Simulation summary

optB88-vdW gives TaNb2Mo9 in Immm (remark: doubtful: it includes the strain energy of another functional's geometry) an energy relative to the composition-weighted average of NbMo$_3$ and TaMo$_3$ in their Fm$\bar{3}$m forms of -0.211 meV atom⁻¹.

PET-OMat-S (machine-learned potential) predicts that AgAlSTe in Cc has a G$_{VRH}$ of 18.74 GPa, a modulus of elasticity (Hill average) of 49.93 GPa, a maximum zone-centre vibrational frequency of the computational cell of 400.2 cm^-1, a polycrystalline Poisson's ratio ν (Hill average) of 0.332, a v$_L$ (polycrystal) of 3.989 km/s and a polycrystalline shear wave velocity of 2.001 km/s.

PET-OMAD-S (machine-learned potential) predicts that a neutral N vacancy (VN) (site 3 of 3) in ZrNb$_5$N$_6$ in P$\bar{6}$m2 (48-atom cell, from the pure elements) has a formation enthalpy of 2.39 eV.

LDA predicts that a (11$\bar{2}$0)-oriented surface of CuGeAsS in R3m (7.6 Å film) (remark: doubtful: it includes the strain energy of another functional's geometry) has a surface energy per unit area of 0.80 J m-2.

SevenNet-l3i5 (machine-learned potential) gives Bi$_4$S$_3$OTe$_2$ in C222 a volume of 26.1 Å³/atom.

EV93 gives Sr3AuIn3Ge2 in P31m a density of electronic states g(E) within roughly 0.4 eV on either side of the Fermi level of 0.251 states/eV per atom.

SevenNet-0 (machine-learned potential) predicts that P replacing O (PO) (site 1 of 2) in Rh$_2$O$_3$ (rhodium(III) oxide) in Pbcn (1 in 24) has a ΔE$_{sub}$ of 3.03 eV.

PBEsol predicts that CsKC$_2$N$_{10}$O$_4$ in P1 has an energy relative to the composition-weighted average of KCN$_5$O$_2$ and CsCN$_5$O$_2$ in their Cc forms of 2.376 meV atom⁻¹.

HSE06 gives a (110)-oriented surface of YScPd$_2$ in Fm$\bar{3}$m (7.1 Å film) a density of electronic states g(E) within roughly 0.2 eV on either side of the Fermi level of 0.512 states/eV per atom.

HSE06 predicts that LaScV2O8 in I-4m2 has a formation enthalpy of -3.07 eV per atom.

PBEsol+D3(BJ) gives a Sb substitutional (SbC) in cubic diamond (carbon) (1 in 32) a computed largest E$_g$ near the Fermi energy of 3.346 eV and a computed gap between the highest occupied and lowest unoccupied levels of 0.000 eV. Experimentally, undoped C (diamond, Fd-3m) has a band gap of 5.6 eV (300 K).

HISS+SOC gives the (010) surface of Cs2BaCd2Se4 in C2/m (8.9 Å film) (remark: doubtful: it includes the strain energy of another functional's geometry) a surface energy per unit area of 0.43 J m-2.